At the GGA-PBEsol level, TaZrK₂O₆ (#225) (remark: without LO-TO splitting) shows a highest phonon wavenumber at q = 0 (without LO–TO splitting) of 854 cm-1.
According to optPBE-vdW, GaIn₃S₄Te₂ (#8) has a calculated band gap of 1.49 eV.
According to r²SCAN, FeVF₆ (#148) ((0001) in-plane biaxial strain of -1%) has a maximum atom-resolved spin moment of 4.098 μ_B.
At the GGA-PBEsol level, AlIn₂PSb₂ (#8) shows a formation energy from the elements of -0.14 eV atom⁻¹.